First-principles data

According to DFT (r2SCAN), PdIn [Pm-3m] has a phonon-limited resistivity at 300 K along the most conductive direction (r2SCAN) of 10.34 μΩ cm, a r2SCAN electrical resistivity anisotropy ratio (max/min) of 1.00, a phonon-limited resistivity at 77 K from the Ziman formula (r2SCAN) of 2.30 μΩ cm, a phonon-limited (1/ρ)(dρ/dT) at T = 300 K from r2SCAN of 0.341 % per K, an electron transport lifetime τtr at 300 K (Drude model, r2SCAN) of 7.4 fs and a r2SCAN plasma frequency of 8.01 eV.
According to DFT (r2SCAN), V3MoN4 [No. 42] has a phonon-limited resistivity at 300 K along the most conductive direction (r2SCAN) of 8.85 μΩ cm.